Computed values

Formula; System; Method; Remark; Result
CdTe (F-43m) at a substitutional Al doping level of 9.0×10²⁰ cm⁻³ (Cd-site dopant fraction x = 6.25%); ordered neutral dopants, r2SCAN+rVV10 lattice parameters of the pristine host, spin-orbit coupling neglected; TASK on r²SCAN geometries; not checked against measurements; dopant scattering potential for electrons (rms matrix element times cell volume, between states 0.96 Å⁻¹ apart and 1.06 eV from the band edge) 7 eV Å³
Si–H bond scission by F⁻(aq) in the silicon model cluster SiH(SiH3)(OH)–H; 1 M etchant, 3 more waters treated explicitly, associative channel; PBE0-D3(BJ)/SMD//B3LYP-D4; this method missed its lab check; "Gibbs energy barrier at 25 °C (largest rise from the reactants or any minimum reached first) 76.4 kJ/mol; log10 of the Eyring rate per bond in s⁻¹ (25 °C, 1 mol/L of etchant) -0.6"
ZnO(0001) (wurtzite, hydroxylated, 5.6 bridging OH/nm²); "C atom (bonded to H and 2 C; one of 3 alike) of intact adsorbed pyridine, 0.92 nm⁻² coverage"; r²SCAN on r²SCAN+rVV10 geometries; "the slab has an unscreened polarization field; a bond of the surface opens"; "Bader charge of C (ground state) 0.00 e; range of the initial-state C 1s shifts over the like atoms (highest less lowest) 0.32 eV"
In-Ga-O in the amorphous phase (In:Ga at. ratio 1:1); "O atom (neighbours In at 2.06 Å (which has 5 O), In at 2.10 Å (5 O), In at 2.17 Å (5 O); 2.94 Å from the defect) at interstitial H (charge -1; as H on metal; nearest metals In at 1.8 Å, In at 2.0 Å, Ga at 3.1 Å, Ga at 3.5 Å and Ga at 3.7 Å)"; HSE06 ΔSCF on r²SCAN geometries; "not checked against measurements; a learned potential made the glass; usually not the lowest form at this charge; without the cell's charged background, about 0.2 eV higher per unit of positive charge"; core-level O 1s binding-energy shift (relative to its element's mean in the defect-free film) -0.22 eV